Crystal & Case & Method & Remark & Transition level above valence band of Si0.75Ge0.25 (+1/0) [eV] & Transition level above valence band of Si0.75Ge0.25 (0/-1) [eV] \\
\hline
vacant Ge site near the interface between a SiO2 layer and the underlying Si0.75Ge0.25(110) held at the in-plane lattice constant of Si & at a depth of 8.7 Å in the Si0.75Ge0.25 from interface 1, with 2 Ge + 2 Si as nearest neighbors & HISS & one site in one model; the same calculation in HSE06 missed its lab check & 0.08 & 0.67 \\